Simulation summary

rev-vdW-DF2 gives monoclinic SnPt₃S₈ (C2/m) (+2.4% biaxial strain in the (100) plane) a V/N of 19.5 A^3/atom.
PET-OMat-S (machine-learned potential) gives tetragonal CrFe₅Al₂ (I4/mmm) (+2.4% uniaxial strain along [001]) a V/N of 11.5 A^3/atom.
DFT (PBEsol) predicts that trigonal Rb₂CuNiCl₆ (P3̄m1) (-1% biaxial strain in the (0001) plane) has a spin polarisation in the vicinity of the Fermi level of -17.35 % and a maximum local spin moment of 1.279 μB.
HLE17 gives cubic MgCoIrSn (F4̄3m) (+3% biaxial strain in the (110) plane, other dimensions held) a density of electronic states g(E) within roughly 0.2 eV on either side of the Fermi level of 0.488 states/eV per atom, a mean Fermi speed of 5.779 10⁵ m/s, a spin polarisation in the vicinity of the Fermi level of -14.67 % and a maximum local spin moment of 1.453 μB.
DFT (PBEsol) gives orthorhombic MgLaScO₄ (Aem2) a conduction-band effective mass of 1.09 m_e.
DFT (PBEsol) gives IrCo4Ag (P3m1) a polycrystalline transverse sound velocity of 2.757 km/s and an elastic-constant Debye temperature TD of 398.3 K.
rVV10 gives monoclinic C₁₂H₁₂S₄ (P2₁/c) (at 2 GPa) (remark: doubtful: the cell isn't fully relaxed; without LO-TO splitting) a highest Γ-point phonon frequency of 3041 1/cm.
N12 gives orthorhombic Zn₅Ir₆Al (Immm) a density of electronic states g(E) within roughly 0.4 eV on either side of the Fermi level of 0.720 states/eV per atom.
DFT (r2SCAN) predicts that monoclinic NiVO₄ (P2/c) has a minimum first-shell coordination distance d_min of Ni of 1.912 angstrom and a longest Ni bond length in the first coordination shell of 1.950 angstrom.
WC predicts that orthorhombic BaCa₄Bi₂O₂ (Pmm2) has a theoretical band gap Eg of 0.25 eV.
hybrid DFT (HSE06) predicts that tetragonal InGa₂AlP₄ (I4̄) has a theoretical band gap Eg of 2.35 eV.
r²SCAN+rVV10 gives monoclinic PbSe₃ (P2₁/m) a V/N of 29.6 A^3/atom.
DFT (PBEsol) gives orthorhombic Cd₂HgZnSe₄ (Imm2) an energy relative to the Amm2 ordering of -1.673 meV/atom.
rev-vdW-DF2 gives tetragonal Mg₄Ta₂Ni₃Pd₃ (P4/mmm) a V/N of 14.9 A^3/atom.
BEEF-vdW gives tetragonal BaPtPb₃ (I4mm) a V/N of 32.0 A^3/atom.
DFT (r2SCAN) gives Mg3Pt3Cu2 (Immm) a volumetric mass density of 11.13 g/cm³, a mean nearest-neighbour (NN) spacing of 2.641 angstrom, an a-axis length of 3.578 angstrom, a unit cell dimension b of 4.033 angstrom, a unit-cell parameter c of 16.24 angstrom and a mean Cu-site bond distance (CN = 12) of 2.703 angstrom.
hybrid DFT (HSE06) predicts that V4Mo3Ru2 (P-3m1) (at 8 GPa) has a density of electronic states g(E) within roughly 0.2 eV on either side of the Fermi level of 0.427 states/eV per atom.
PET-MAD-S 1.6 (machine-learned potential) gives trigonal AlBNAs (P3m1) a ΔEf of -0.40 eV atom⁻¹.
PET-OMAD-S (machine-learned potential) gives tetragonal Ag₅In₄ (I4/mmm) a bulk modulus of 74 GPa.
HSE03 predicts that monoclinic HfZrSTeSe₂ (Pm) has a theoretical band gap Eg of 0.34 eV.
DFT (PBEsol) gives hexagonal TiNi₃Ge₂ (P6₃/mmc) a ΔEf of -0.51 eV atom⁻¹.
DFT (PBEsol) gives Co2WSi3 (P-4m2) (remark: doubtful: the gap is so narrow that the bands may be crossed or inverted) a theoretical Eg (direct) of 0.483 eV.
SevenNet-0 (machine-learned potential) gives tetragonal Mg₅S₄Te (I4̄) a lowest q = 0 optical phonon frequency ν_opt (minus sign if imaginary) of 87.95 1/cm.
DFT (r2SCAN) gives FrLiHgTe2 (I-4m2) a ΔEf of -0.91 eV atom⁻¹.